Calculations on the reaction O-H* + Ru(tmm)(CO)3 → O-Ru(CO)3(tmm·H)* (Ru(tmm)(CO)3 = tricarbonyl(trimethylenemethane)ruthenium) at a full inhibitor layer of butanethiol (bound by BuSH + OH* → C4H9S* + H2O; 5.2 per nm²), less one molecule per cell, on amorphous InGaZnO4 with 6.9 OH/nm² (simulation cell cross-section 1.16 nm²) with rev-vdW-DF2//r2SCAN+rVV10 (remark: not checked against measurements; a higher saddle may lie on the way; from a constrained structure, not a true saddle; one patch of a glass that a learned potential made; the slab has a lower form) yield an apparent barrier (transition state vs. separated reactants) of 2.69 eV, an activation energy from the adsorbed state of 3.10 eV and a change in transition-state energy due to the inhibitor (inhibited − uninhibited, most favorable site on each) of 2.29 eV.